In8SbAs7 (space group F-43m) was studied in HSE06 with spin-orbit coupling, where its excess of the least direct gap over the band gap with spin-orbit coupling in HSE06 equals 0.00 eV.